Calculated properties

Formula	Symmetry	System	Functional	Remark	Result
amorphous TiO2 with 4.1 OH per nm²	-	reaction C5H13O3Si* + H2O → C5H14O3Si + OH* at a full inhibitor layer of trimethoxy(propyl)silane (bound by Si(nPr)(OMe)3 + H* → SiC5H13O2* + CH4O; 2.0 per nm²), 1.46 nm² cell, gas at 10 Pa	transition-state theory on optB88-vdW//r²SCAN+rVV10	r2SCAN+rVV10 missed its lab check on layers' densities and losses; one patch of a glass that a learned potential made; the loss may only thin the layer; the reference surface relaxed to a lower form; with estimated vibrations	log10 of the net rate per site in s⁻¹, ignoring competing reactions (150 °C) -10.0; log10 of the net rate per site in s⁻¹, ignoring competing reactions (250 °C) -6.6; log10 of the net rate per site in s⁻¹, ignoring competing reactions (350 °C) -4.4; log10 of the net rate per site in s⁻¹, ignoring competing reactions (450 °C) -2.8
the reaction NH2* → NH* + H* on Al-terminated RuAl(100)	-	-	optB88-vdW//rev-vdW-DF2	the same calculation in rev-vdW-DF2 missed its lab check	activation barrier from the adsorbed reactant 1.54 eV
wurtzite AlN	-	defect pair of interstitial hydrogen and interstitial hydrogen, charge -1, spin 1/2, about C3v symmetry, nucleus: H with 3 Al at 1.75 to 1.76 Å, part of the defect, 2.22 Å from the atom with the most spin	HSE06	this charge is never the stable one	isotropic ¹H hyperfine coupling a 5.46 MHz; axial ¹H hyperfine coupling b (A∥ = a + 2b) 3.95 MHz; net spin on the atom (in its Voronoi cell) 0.001 electrons; net s spin on the atom (in its PAW sphere) 0.001 electrons
otherwise H-covered Si(001)-2×1	-	reaction SiH3* + H* → SiH2* + H2(g) (elimination from an adsorbed fragment; the group's H leaves with the other site's H, and its Si atom bonds to that site) at neighbouring atoms of two dimers in one row (Si-SiH3 and Si-H), 2.36 nm² cell	ωB97M-V//r²SCAN+rVV10 with a CCSD(T) cluster correction	not checked against measurements	reaction energy (to the separated products) 1.38 eV; reaction energy (to the adsorbed products, before desorption) 1.31 eV; desorption energy of the gaseous product 0.08 eV
SiO2	P3121	α-quartz structure, in hydrostatic tension	RPBE	-	hydrostatic tensile stress (at 0.8% mean linear strain) 0.82 GPa; hydrostatic tensile stress (at 1.4% mean linear strain) 2.85 GPa; hydrostatic tensile stress (at 2% mean linear strain) 4.99 GPa; hydrostatic tensile stress (at 4% mean linear strain) 11.3 GPa; hydrostatic tensile stress (at 6% mean linear strain) 16.3 GPa; hydrostatic tensile stress (at 8% mean linear strain) 20.2 GPa
gas-phase reaction Li(allyl) → Li + allyl	-	-	a collision-limit estimate on ωB97M-V//PBE0-D3(BJ)	not checked against measurements	log10 of an upper bound on the high-pressure rate constant in s⁻¹ (200 °C) -7.7; log10 of an upper bound on the high-pressure rate constant in s⁻¹ (300 °C) -3.5; log10 of an upper bound on the high-pressure rate constant in s⁻¹ (400 °C) -0.6
Al(110) + 1.1 I/nm² (adsorbed on the bare surface)	-	removal of one surface atom as Al(g), 0.90 nm² supercell	RPBE//r²SCAN+rVV10	not checked against measurements; an upper bound	removal energy (at the easiest site found, with any ligands taken from the surface) 3.22 eV
atomic Cl adsorbed on 4H-SiC(000-1), with one H on each top C atom	-	θ = 1.02 nm⁻²	r²SCAN+rVV10	the gap nearly closes, so it's sensitive to the cell and method	net Bader charge on the adsorbate -0.62 e; vacuum level shift on adsorption 2.24 eV; magnitude of the adsorbate's Hirshfeld spin moment 0.28 μB
aqueous oxidation of the Si-C bond of Si(OH)3-CH2SiH3 (a cluster model of SiC or SiCO) by peracetic acid	-	1 M etchant, 3 extra explicit solvent waters, competing path to the lowest found, oxidation in multiple steps	ωB97M-V/SMD//B3LYP-D4	this method missed its lab check; probably too high, as this functional overestimates saddles with a long O-O bond	Gibbs energy barrier at 25 °C (largest rise from the reactants or any minimum reached first) 161.8 kJ/mol
monoclinic (P21/c) HfO2 with Ce on 6.25% of the cation sites, with the dopants filling adjacent cation planes in turn, normal to the polar phase's c axis	-	stress-free, Hf30Ce2O64 cell	HSE06	-	mean static permittivity (at fixed strain) 17.8; lowest principal static permittivity (at fixed strain) 15.1; middle principal static permittivity (at fixed strain) 18.3; highest principal static permittivity (at fixed strain) 20.0
HCHO adsorbate on a hydroxylated monoclinic HfO2(-111) surface with terminal and bridging OH coverages of 2.3 and 2.3 per nm², respectively	-	molecular adsorption, coverage 0.76 nm⁻²	r²SCAN+rVV10	a bond of the surface opens	shortest bond from adsorbate O to surface Hf 2.03 Å; shortest bond from adsorbate C to surface O 1.45 Å; largest change in C-O bond length on adsorption 0.164 Å; largest change in C-H bond length on adsorption -0.011 Å
SiI2CH3 adsorbed on Si-terminated C49-TiSi2(021) (axes a < c < b)	-	-	rev-vdW-DF2	-	shortest bond from adsorbate Si to surface Si 2.37 Å; C-H bond length within the adsorbate 1.10 Å; C-Si bond length within the adsorbate 1.87 Å; longest Si-I bond length within the adsorbate 2.54 Å
self-trapped hole center in the peroxide configuration (q = +2) in amorphous In-Ga-Zn oxide (1:3:6 cation ratio)	-	mean across valence-band-edge sites, ε_F at the CBM, defect-free film as reference	DD-PBE0	a learned potential made the glass; not checked against measurements, and a related check on crystals missed	formation energy (charge +2) 4.91 eV
amorphous multicomponent oxide with In, Ga and Zn cations in a mole ratio of 10:1:1	-	O atom (bonded to 2 In, 1 Ga and 1 Zn; to 2 In and 1 Ga without the defect; 2.00 Å from the defect) at interstitial H (charge -1; as a hydroxyl; nearest metals Ga at 2.4 Å, In at 2.4 Å, Zn at 2.6 Å, In at 2.8 Å and In at 3.1 Å)	r2SCAN	such values missed their lab check; a learned potential made the glass; metals trap two of the electrons, and in HSE06 such forms are almost never as stable as charge +1; includes a lasting rearrangement of the glass	quadrupole coupling C_Q of ¹⁷O 2.92 MHz; field-gradient asymmetry η 0.71
RuSi	Pm-3m, #221	(100) surface plane, relaxed 1×1 slab with Ru and Si terminations, thickness 17.5 Å, interlayer spacing at the cut 1.46 Å, outermost Ru of the Ru-terminated surface	r2SCAN	r2SCAN probably overstates the clean faces' magnetism	outward displacement from the bulk site -0.14 Å; lateral displacement from the bulk site 0.00 Å; Bader charge -0.83 e; shortest Ru-Si distance 2.384 Å
R3m InGaZnO4 with 25% of the Ga atoms replaced by Sb (3.1×10²¹ cm⁻³)	-	ordered uncharged dopants in a crystal with separate gallium and zinc layers, r2SCAN-optimized lattice of the undoped material, spin-orbit effects ignored	HSE06 on r²SCAN geometries	not checked against measurements	mean energy of the Sb p level in the conduction band (above the valence band edge) 6.17 eV; bottom of the Sb p level in the conduction band (above the valence band edge) 6.15 eV; top of the Sb p level in the conduction band (above the valence band edge) 6.19 eV; filling of the Sb p level in the conduction band 0.0 %; share on Sb of the Sb p level in the conduction band 48 %
lone Ir atom on a substrate-free pristine hexagonal bilayer SiO2 membrane	-	-	r²SCAN+rVV10	not checked against measurements; the top is a crossing of two electronic states; a trap on the path costs more to leave; assumes that the spin changes freely	barrier to pass through the sheet from where it lands 0.44 eV
gas-phase formation of PtHCl(CO)2 and BH2Cl from PtCl2(CO)2 and BH3 via ligand exchange	-	-	ωB97X-D3(BJ)	-	activation entropy at 298 K and 1 bar (from separated reactants, singlet path) -147.8 J/(mol K); zero-point contribution to the activation enthalpy (from separated reactants, singlet path) 11.3 kJ/mol
gaseous Ga(SH)	-	name: (sulfanyl)gallium	ωB97M-V//ωB97X-D3(BJ)	not checked against measurements	vertical ionization energy 8.88 eV; adiabatic ionization energy 8.88 eV; vertical electron affinity 0.14 eV; adiabatic electron affinity 0.23 eV; anion vertical detachment energy 0.28 eV
the reaction CH2CN* → CHCN* + H* on Cu(111)	-	-	RPBE//rev-vdW-DF2	not checked against measurements	reaction energy (each species adsorbed separately) 0.83 eV
SiO2 on the (0001) and (000-1) surfaces of 4H-SiC	-	Si atom (bonded to 3 O at 1.62 to 1.69 Å and 1 C at 1.85 Å; 2.6 Å from the defect's centre; 0.9 Å into the amorphous SiO2 from the interface at the C face (000-1) of 4H-SiC) at an O vacancy (charge +2; 1.7 Å into the amorphous SiO2 from the interface at the C face (000-1) of 4H-SiC) in a stack	HSE06 ΔSCF	atoms' shifts narrowly missed their lab check; one small model of the interface; the frozen core made Si's shifts 12% too large in test molecules; includes this model's interface dipole	core-level Si 2p binding-energy shift (relative to the mean line inside the 4H-SiC without the defect) 2.61 eV
gaseous AsHBr⁺	-	singlet, cation of: bromohydridoarsenic	ωB97X-D3(BJ)	-	harmonic wavenumber (mode 1 of 3 in ascending order) 393 cm-1; harmonic wavenumber (mode 2 of 3 in ascending order) 810 cm-1; harmonic wavenumber (mode 3 of 3 in ascending order) 2253 cm-1
nitrogen incorporated in place of oxygen in an amorphous oxide of In, Ga and Zn in the atomic ratio 1:2:1	-	former O site (originally 3 × Zn at 1.93/1.94/2.01 Å, 1 × Ga at 2.02 Å), E_F at CB edge, vs. 1/2 N2 and 1/2 O2	HISS	a learned potential made the glass; not checked against measurements, and a related check on crystals missed; a single hole may be bound too weakly; one site in one model	formation energy (charge 0) 5.05 eV
interstitial H in amorphous In-Ga-Zn oxide (In:Ga:Zn = 5:1:6)	-	mean over sites	DD-PBE0	a learned potential made the glass; not checked against measurements	lowest single-hop barrier (charge +1, the proton moves to another O) 0.62 eV
4H-SiC (space group P6₃mc) in which B replaces 2.08% of the Si atoms (1.0×10²¹ cm⁻³)	-	ordered neutral h-site dopants, 4 C neighbors, undoped-host lattice (r2SCAN), site sym. 3m, w/o SOC	LAK on r²SCAN geometries	the same calculation in HSE06 missed its lab check; another form is close in energy, and other methods may prefer it	optical effective mass (undoped host with as many holes in rigid bands) 1.07 m_e; unscreened plasma energy (undoped host with as many holes in rigid bands) 1.14 eV
gaseous BH2N(CH3)2	-	-	PBE0-D3(BJ)	-	B-H distance 1.20 Å; B-N distance 1.38 Å; C-N distance 1.45 Å; C-H distance 1.09 Å
aqueous cleavage of the Si-N bond of Si(OH)3-NH2 (a cluster model of silicon nitride) by water (helped by NH4⁺)	-	explicit solvation by 3 further H2O, 1 mol dm⁻³ etchant, by an associative mechanism	ωB97M-V/C-PCM//B3LYP-D4	this method missed its lab check; the change with temperature is unreliable; ωB97M-V's Si-N barriers are far below those from measured etch rates	log10 of the Eyring rate per bond in s⁻¹ (80 °C, 1 mol/L of etchant) 5.0
the gas-phase dissociative ionization e⁻ + InEt2Cl → InEtCl⁺ + C2H5 + 2 e⁻	-	-	B2GP-PLYP-D3(BJ)//ωB97X-D3(BJ)	not checked against measurements	thermochemical threshold energy at 0 K 9.14 eV
atomic N adsorbed on Mo(110) precovered with 16.9 Si per nm²	-	1.12 nm² cell	rev-vdW-DF2	this method missed its lab check on clean surfaces	formation energy (against NH3(g) and H2(g)) 0.01 eV; change in adsorption energy from the clean surface (positive if weaker) 0.96 eV
gaseous WCl2Br	-	name: bromodichlorotungsten	ωB97M-V//ωB97X-D3(BJ)	-	ground-state spin multiplicity 4
the reaction N2O* → NO* + N* on Rh(111)	-	-	rev-vdW-DF2	not checked against measurements	reaction energy (each species adsorbed separately) -1.91 eV
clean (110) facet of W	-	reaction [C5H4N]* + Mo(NtBu)2(NMe2)2 → NMe2* + [C5H4N]Mo(NtBu)2(NMe2)* (Mo(NtBu)2(NMe2)2 = bis(tert-butylimido)bis(dimethylamido)molybdenum) at a full inhibitor layer of pyridine (bound by pyridine → C5H4N* + ½ H2; 4.7 per nm²), 1.48 nm² supercell, gas pressure 10 Pa	transition-state theory on rev-vdW-DF2//r²SCAN+rVV10	not checked against measurements; from a constrained structure, not a true saddle; the final products' energy is unknown; with estimated vibrations	log10 of the net rate per site in s⁻¹, ignoring competing reactions (150 °C) -65.5; log10 of the net rate per site in s⁻¹, ignoring competing reactions (250 °C) -54.3; log10 of the net rate per site in s⁻¹, ignoring competing reactions (350 °C) -46.6